Simulation summary

monoclinic Co₂Fe₂Mn in C2/m by PET-OMat-S (machine-learned potential) => lowest optical phonon at the zone centre (negative if imaginary) 198.3 cm⁻¹
tetragonal Hf₃C₂N in I4/mmm by GGA-PBEsol => density of states within about 0.2 eV of the Fermi level 0.190 states/eV per atom, shear modulus (Hill average) 208.3 GPa, Young's modulus (Hill average) 496.5 GPa, elastic constant C11 534.3 GPa, elastic constant C12 163.0 GPa, elastic constant C13 107.8 GPa
monoclinic InLa₆Mg in Cm, neutral vacant La site (Va_La) (site 5 of 6), 24-atom supercell by GGA-PBE => density of states within about 0.4 eV of the Fermi level 1.386 states/eV per atom
(112̄0)-oriented trigonal Cd₂PCl surface in P3m1, 6.5 Å thick film by PBE+D3(BJ) => computed band gap 1.2 eV
GeCSi6 in Cm by GFN1-xTB (tight binding) (remark: doubtful: the cell and its end members may not have kept one structure) => energy of mixing from GeSi3 and CSi3 in the C2/m structure -84.61 meV/atom
Rb2SnBr3Cl3 in Fmm2 by HSEsol (remark: doubtful: it includes the strain energy of another functional's geometry) => energy of mixing from Rb2SnCl6 and Rb2SnBr6 in the Fm-3m structure 4.578 meV/atom
tetragonal ThGeSe in I4/mmm by r²SCAN => lattice constant a 4.063 Å, lattice constant c 17.62 Å
orthorhombic Cu₃Ni in Cmmm, neutral Cu on the Ni site (Cu_Ni), Cu-rich limit, 32-atom supercell by GGA-PBE (remark: doubtful: it includes the strain energy of another functional's geometry) => defect formation energy 0.1 eV
monoclinic Pb₅SSe₂Te₂ in Cm, substitutional Sb impurity at the Te site (Sb_Te) (site 1 of 2), 1 out of 6 by MACE-MPA-0 (machine-learned potential) => substitution energy 1.3 eV
(112̄0)-oriented rhombohedral ZnSiSb₂ surface in R3m, 10.7 Å thick film by optB88-vdW (remark: doubtful) => work function 4.7 eV
GaLuO3 in Cm by GGA-PBEsol => volume 12 Å³ per atom
hcp copper, neutral N interstitial (Nᵢ), pure-element reservoirs, 36-atom supercell by PET-OMat-S (machine-learned potential) => defect formation energy 1.6 eV